Formula  System  Method  Remark  Result
gas-phase dissociative electron attachment e⁻ + Ti(OiPr) → Ti + OiPr⁻  -  PBE0-D3(BJ)//ωB97X-D3(BJ)  not checked against measurements; a ground state's spin is unsure  thermochemical threshold energy at 0 K 2.58 eV
pristine Rh(111)  N atom (bonded to 2 C and Ta; one of 2 alike) of intact adsorbed Ta(NMe2)5, surface coverage 1.01 nm⁻²  PBEsol ΔSCF on r²SCAN+rVV10 geometries  its lab check passed, but had no case like this; at best metastable, as a reacted form is lower; the hole is probably overscreened in this small cell; a charge-transfer final state, so the main line may lie higher  core-level N 1s binding energy (from the Fermi level, calibrated to one measured line) 398.01 eV
aqueous cleavage of the Si-O bond of Si(CH3)2-O in the ring Si(CH3)2O(SiH2O)2 (a cluster model of a low-k organosilicate) by F⁻  3 extra explicit H2O, [etchant] = 1 M, associative pathway  ωB97M-V/SMD//B3LYP-D4  this method missed its lab check  electronic energy of the reactant complex relative to the separated reactants -25.8 kJ/mol; electronic energy of the first transition state relative to the separated reactants (Si-F forms) -9.5 kJ/mol; electronic energy of the intermediate relative to the separated reactants (adduct) -12.3 kJ/mol; electronic energy of the second transition state relative to the separated reactants (Si-O breaks) -8.3 kJ/mol; electronic energy of the product complex relative to the separated reactants -23.2 kJ/mol
GaN(0001)-(2×2):H with N adatoms  neutral Ca atom on Ga's site, periodic surface cell, 1.05 nm²  r²SCAN+rVV10  the polar slab has an unscreened field  mean length of the Ca atom's bonds to the host (in the top atomic layer (a site that bears an adatom)) 2.36 Å; mean length of the Ca atom's bonds to the host (in the third atomic layer) 2.33 Å; mean length of the Ca atom's bonds to the host (in the fifth atomic layer) 2.23 Å